Simulation summary

plasma-free ALD of Pt onto Pt(111) from (η5-C5H5)Pt(CH3)3 and CH3OH, dosed in that order, doses: 10 Pa for 2 s then 100 Pa for 10 s, with 5 s purges by a mean-field microkinetic model on r2SCAN+rVV10//rev-vdW-DF2 (worse than guessing on published processes) (remark: this model missed its lab check; the precursor already loosens a ligand as it lands; the model has no sink for the precursor's carbon, so any that stays limits growth; no growth of Pt, with solid C favoured; that may be false, as this functional puts deposition too far uphill) -> net Pt growth per cycle (200 °C) 0.00 atoms/nm², net Pt growth per cycle (300 °C) 0.00 atoms/nm², net Pt growth per cycle (400 °C) 0.00 atoms/nm²